DFT results

r2SCAN+rVV10 gives BaRb2O2 (space group P-3m1, No. 164) a ΔHf of -1.8 eV per atom.
r2SCAN+rVV10 gives VCsF6 (space group R-3, No. 148) a ΔHf of -3.1 eV per atom.